Simulation summary

Compound & Case & Functional & Surface formation energy [J/m²] \\
\hline
ilmenite-type CaSnO3 & (10-11) surface plane, 4.5 Å thick layer & DFT (PBEsol) & 0.95 \\